Simulation summary

hybrid DFT (HSE06) gives a neutral Hf vacancy in Hf2TaNb3C6 in P-3m1 (36-atom cell) a near-Fermi-level density of states (DOS, window half-width ≈ 0.4 eV) of 0.211 states/eV per atom.
DFT (r2SCAN) gives the (100) surface plane of tetragonal AlIn₂Zr in I4/mmm, No. 139 (8.2 Å thick layer) a work function Φ of 4.2 eV.
vdW-DF2 predicts that a neutral Pt vacancy (4-fold site) in Y2Pt3PdGa4 in P-4m2 (30-atom cell) has a near-Fermi-level density of states (DOS, window half-width ≈ 0.4 eV) of 0.574 states/eV per atom.
DFT-PBEsol gives the (100) surface plane of tetragonal MnW₄ in I4/m, No. 87 (6.9 Å thick layer) a near-Fermi-level density of states (DOS, window half-width ≈ 0.2 eV) of 0.904 states/eV per atom, a maximum spin magnetic moment on a single atom of 0.000 μ_B and a spin polarization P close to the Fermi level of -14.73 %.